Formula & Symmetry & Case & Method & Remark & Result \\
\hline
formation of Al(N(CH3)2)2Cl* and RuCl3* from Al(N(CH3)2)2* and RuCl4* on the Al/Ru termination of RuAl(110) & - & - & harmonic transition-state theory on optB88-vdW//rev-vdW-DF2 & the same calculation in rev-vdW-DF2 missed its lab check on barriers & log10 of the site-normalized forward rate constant in s⁻¹ at unit coverages, 200 °C 9.1; log10 of the site-normalized forward rate constant in s⁻¹ at unit coverages, 300 °C 9.9; log10 of the site-normalized forward rate constant in s⁻¹ at unit coverages, 400 °C 10.4; log10 k_b (s⁻¹ per site, unit coverages) at 300 °C 8.7 \\
α-quartz SiO2(10-10) with 7.6 vicinal silanols per nm² & - & recoil ejection of Si(OH) from the surface, kick along the outward normal to the group Si(OH) as a whole, which has 3 Si-O bonds to the surface and whose Si lies 1.35 Å below the highest atom, 1.31 nm² cell at 0 K, one trajectory after a recoil of 26.13 eV & r2SCAN molecular dynamics & - & PE gain (t = 5.13 fs) 2.80 eV; PE gain (t = 10.42 fs) 7.11 eV; PE gain (t = 17.06 fs) 10.99 eV; PE gain (t = 23.34 fs) 13.10 eV; PE gain (t = 32.02 fs) 15.22 eV; PE gain (t = 42.38 fs) 16.82 eV \\
reaction MeCpH* → (MeCp)* + H* on Si-terminated ZrSi2(021) (axes c < a < b) & - & MeCpH: 1-methylcyclopentadiene & harmonic transition-state theory on optB88-vdW//rev-vdW-DF2 & the same calculation in rev-vdW-DF2 missed its lab check on barriers & decadic logarithm of the forward rate coefficient in s⁻¹ at 200 °C 7.0; decadic logarithm of the forward rate coefficient in s⁻¹ at 300 °C 8.2; decadic logarithm of the forward rate coefficient in s⁻¹ at 400 °C 9.1; log10 k_b (s⁻¹ per site, unit coverages) at 300 °C 4.8; log10 of the reactive sticking probability at 300 °C 0.0 \\
baddeleyite-type HfO2 & - & (S(O) + Ti(Hf)) complex, charge -2, spin 1, on the O site with 3 Hf at a mean 2.08 Å, about C1 symmetry, nucleus: Ti with 6 O at 2.16 to 2.31 Å and 1 S at 2.33 Å, part of the defect and with the most spin & r2SCAN on HSE06 geometries & transition-metal guests' couplings missed their lab check; much of the isotropic part may be the PAW potential's error; the orbital term is left out, and may be large; in a test radical the isotropic part was over 25% off the all-electron value & A_iso(⁴⁷Ti) 16.9 MHz \\
bare beta-Mo2N(001) & - & etch step *NH + HCl(g) → Cl (on 2 Mo) + *NH-H (HCl splitting its H-Cl bond; once the site has reacted with 1 HCl), 1.44 nm² cell & r2SCAN+rVV10 & not checked against measurements; a barrierless path may exist; a higher saddle may lie on the way; a lower path may exist; r2SCAN+rVV10's magnetism here may be an artefact; the saddle covers only a later part of the step; the saddle covers only part of the step; the surface is metastable, as it has a lower form & energy barrier for the back reaction 0.38 eV \\
alpha-Al2O3 & R-3c, No. 167 & Ru(Al), charge +1, spin 1, about C1 symmetry, nucleus: Ru with 6 O at 1.93 to 1.99 Å, part of the defect and with the most spin & HSE & transition-metal guests' couplings missed their lab check; the orbital term is left out, and may be large & principal ¹⁰¹Ru hyperfine coupling constant of smallest magnitude 34.8 MHz; ¹⁰¹Ru HFC principal value A_i (middle in magnitude) 93.6 MHz; A(¹⁰¹Ru) principal component of largest magnitude 95.3 MHz; A_iso core-polarization term for ¹⁰¹Ru 21.6 MHz \\
amorphous mixed oxide of indium, gallium and zinc in the atomic proportions 4:1:1 & - & O atom (of those within 4 Å) whose 1s level changes most at interstitial H (charge -1) & r²SCAN & such values missed their lab check; a learned potential made the glass; some sites aren't minima in HSE06; some sites include a lasting rearrangement of the glass; most sites probably have a lower form & ¹⁷O NMR quadrupolar coupling magnitude abs(C_Q), averaged over the 4 sites with 2 O–In and 1 O–Zn bonds each 3.63 MHz; mean abs(C_Q) of ¹⁷O over 3 sites coordinated by 3 In 5.32 MHz; mean abs(C_Q) of ¹⁷O over 4 sites coordinated by 4 In 2.43 MHz; ¹⁷O NMR quadrupolar coupling magnitude abs(C_Q), averaged over the 3 sites with 1 O–In and 2 O–Ga bonds each 5.70 MHz \\
SiC & F-43m, No. 216 & Mg substituting for Si at an undissociated screw dislocation, Burgers vector 1/2⟨110⟩, line along ⟨110⟩, core structure: glide set, reconstructed with a double period, one defect per 12.3 Å of line & HSE06 on r2SCAN geometries & the same calculation in r2SCAN missed its lab check in Si & binding energy to the dislocation (positive = attractive) at a Fermi level 0.49 eV above the VBM 2.31 eV; binding energy to the dislocation (positive = attractive) at a Fermi level 2.23 eV above the VBM 1.27 eV \\
a free-standing (01-11) film of 6 cation layers cut from hexagonal (P-3m1) La2O3 & - & indexed on a 3.9 × 3.9 × 6.1 Å cell, 2×1 cell, with 3 HF taken up on each face per 55 Å² cell & r2SCAN+rVV10 & not checked against measurements & interlayer separation Δz between cation planes 1 and 2 (plane 1 at the surface, two-face average) 3.053 angstrom; interlayer separation Δz between cation planes 2 and 3 (plane 1 at the surface, two-face average) 3.021 angstrom; interlayer separation Δz between cation planes 3 and 4 (plane 1 at the surface, two-face average) 2.954 angstrom \\
stepped Mo(321) with one Mo atom at a depth of 4.0 Å replaced by H & - & H sits at the side of the vacancy, whose formation is included & rev-vdW-DF2 & - & H z-coordinate relative to the top atoms of the clean slab (positive towards vacuum) -4.72 angstrom; off-centre displacement of the hydrogen atom 1.28 angstrom; nearest H–Mo separation 1.90 angstrom; net Bader charge of H -0.36 e; maximum displacement of the host atoms 0.10 angstrom \\
a 6-atom Nb cluster on monolayer WS2 & - & lowest form found, unreacted with the surface & rev-vdW-DF2 & the same calculation in r2SCAN+rVV10 missed its lab check & formation energy per atom relative to the bulk metal 2.21 eV; binding energy relative to separate adsorbed clusters of 4 and 2 atoms (positive if bound) 4.46 eV; binding energy relative to separate adsorbed clusters of 3 and 3 atoms (positive if bound) 4.16 eV \\
HfZrO4 & Pc, No. 7 & (Si(Hf) + W(Hf)) complex, polar orthorhombic phase, Hf and Zr in alternate (001) planes, charge -1, spin 3/2, about C1 symmetry, nucleus: Si with 4 O at 1.65 to 1.68 Å, part of the defect, 3.91 Å from the atom with the most spin & r2SCAN on HSE06 geometries & the isotropic part lacks core polarization & Fermi-contact hyperfine coupling a for silicon-29 -0.56 MHz; anisotropic ²⁹Si hyperfine constant b (A∥ = a + 2b) -0.22 MHz \\
amorphous Ga-Zn oxide (Ga:Zn = 1:1) & - & Zn atom (bonded to 4 O; 3.90 Å from the defect) at an O vacancy (charge +2; the missing O was bonded to 2 Ga and 1 Zn; nearest metals Zn at 1.5 Å, Ga at 2.1 Å, Ga at 2.9 Å, Zn at 3.1 Å and Ga at 3.3 Å) & r²SCAN & such values missed their lab check; a learned potential made the glass; includes a lasting rearrangement of the glass & ⁶⁷Zn NQCC (C_Q) 36.3 MHz; asymmetry parameter η of the electric field gradient tensor 0.57 \\
amorphous In-Ga-O with In:Ga = 3:1 & - & O atom (neighbours Ga at 1.96 Å (which has 4 O), Ga at 1.97 Å (4 O), In at 2.17 Å (4 O); 2.24 Å from the defect) at an O vacancy (charge +2; the missing O was bonded to 3 In and 1 Ga; nearest metals Ga at 2.0 Å, In at 2.3 Å, In at 2.7 Å, In at 2.8 Å and In at 3.1 Å), 1 eV broadening, energy scale calibrated to ZnO's measured peak & LAK with a full core hole on r2SCAN geometries & not checked against measurements; a learned potential made the glass & O K-edge absorption cross section at the 1st of 3 peaks 1.17 Mb; oxygen K-edge photoabsorption cross section at peak 2 of 3 0.81 Mb; photoabsorption cross-section σ at the 3rd of 3 O K-edge peaks 0.46 Mb \\
the gas-phase protolysis Cu(hfac)(cod) + CH3OH → Cu(CH3O)(cod) + Hhfac & - & Hhfac: hexafluoroacetylacetone (enol), cod: 1,5-cyclooctadiene, hfac: hexafluoroacetylacetonate & collision-limit rate theory on r2SCAN-D4//ωB97X-D3(BJ) & the same calculation in ωB97M-V missed its lab check on rates; no saddle was found, and the real rate may be far lower & upper limit to log₁₀ k at 100 °C (high-pressure limit, k in cm³ molecule⁻¹ s⁻¹) -28.6; upper limit to log₁₀ k at 200 °C (high-pressure limit, k in cm³ molecule⁻¹ s⁻¹) -24.2; upper limit to log₁₀ k at 300 °C (high-pressure limit, k in cm³ molecule⁻¹ s⁻¹) -21.3; upper limit to log₁₀ k at 400 °C (high-pressure limit, k in cm³ molecule⁻¹ s⁻¹) -19.3 \\
Ge(100)-(2×1), with one Cl on each dimer atom & - & N atom (in C8H24HfN4; bonded to 2 C and Hf, and to Ge of the surface) of reacted Hf(NMe2)4 (turned into C8H24ClHfN4 (with Cl from the slab, on Ge)), coverage 0.78 per nm² & HSE06 ΔSCF on r2SCAN+rVV10 geometries & its lab check passed, but had no case like this; other products may be lower & N 1s core-level binding energy (CLBE, from the surface's pre-adsorption vacuum level, aligned to one measured peak) 404.44 eV \\